Calculations on stannite CuZn2InS4 in I-42m with PBEsol yield a shear modulus (VRH average) of 30.46 GPa, a Young's modulus (Voigt–Reuss–Hill average) of 80.86 GPa, an elastic modulus C$_{11}$ of 101.9 GPa, an elastic modulus C$_{12}$ of 65.28 GPa, an elastic modulus C$_{13}$ of 66.12 GPa and an elastic modulus C$_{33}$ of 102.7 GPa.

Calculations on Zn substituting for As in Cu3AsS4 in P-43m (1 in 8) with optB88-vdW (remark: doubtful: it includes the strain energy of another functional's geometry) yield a substitution energy E$_{sub}$ of -0.94 eV.

With r²SCAN, we obtain for the (100) tetragonal AlTiN surface in I$\bar{4}$m2, no. 119 (6.2 Å thin film) a vacuum work function of 3.51 eV.

Calculations on the (010) orthorhombic Hg$_{3}$SnSe$_{4}$ surface in Pmn2$_{1}$, no. 31 (15.0 Å thin film) with HISS+SOC yield a computed bandgap energy of 1.56 eV.

Calculations on monoclinic CuZn$_{3}$Mg$_{2}$Sr$_{2}$Si$_{4}$ in Cm, no. 8 with PET-OMat-S (machine-learned potential) yield an atomic volume of 19.9 Å3/atom.

With r²SCAN, we obtain for a neutral Al vacancy (site 2 of 2) in TaPt12Al3 in P4/mmm (32-atom cell) an average DOS within approximately ±0.4 eV of the Fermi level of 0.540 states/eV per atom.

With WC, we obtain for orthorhombic V$_{3}$TiO$_{8}$ in Immm, no. 71 (remark: doubtful: it includes the strain energy of another functional's geometry) a mixing enthalpy with respect to P42/mnm VO$_{2}$ and P42/mnm TiO$_{2}$ of 18.10 meV per atom.

With LDA, we obtain for the (010) orthorhombic IrPTe surface in Pca2$_{1}$, no. 29 (18.2 Å thin film) a computed bandgap energy of 0.63 eV.

Calculations on PtNiAl3 in P3m1 with BEEF-vdW yield an average DOS within approximately ±0.4 eV of the Fermi level of 0.241 states/eV per atom.

Calculations on neutral Mo$_{Te}$ in rhombohedral ordered MoSe$_{1.5}$Te$_{0.5}$ in R3m, no. 160 (24 atoms/cell) with DD-PBE0 yield a net μ$_{spin}$ per cell of 2 Bohr magnetons and a maximum spin magnetic moment on a single atom of 1.427 Bohr magnetons.

Calculations on rhombohedral InAuPd in R$\bar{3}$m, no. 166 with SevenNet-0 (machine-learned potential) (remark: doubtful: the cell is unstable against strain in DFT) yield an elastic modulus C$_{44}$ of 7.10 GPa, an isotropic Poisson ratio (VRH) of 0.456, a polycrystalline longitudinal sound velocity of 2.819 km/s, a v$_{t}$ (polycrystal) of 0.805 km/s and a Debye temperature (elastic) of 100.1 K.

Calculations on the (110) tetragonal Rh$_{3}$Nb$_{2}$Mg surface in P4/mmm, no. 123 (8.2 Å thin film) with optB88-vdW yield an average DOS within approximately ±0.2 eV of the Fermi level of 0.844 states/eV per atom.